DFT results

threefold-coordinated Si atom with one dangling bond and three C neighbours, near the interface between Al2O3 and 4H-SiC(0001), 0.9 Å into the 4H-SiC from interface 1, the Si face, (0001), of 4H-SiC against Al2O3, total charge +1, reaction: Si-H → bare Si + H in a nearby bond by HISS (remark: one path at one site in one model; the same calculation in HSE06 missed its lab check) → energy of the transition state relative to the neutral passivated site alone and a hole at the valence edge of 4H-SiC 1.89 eV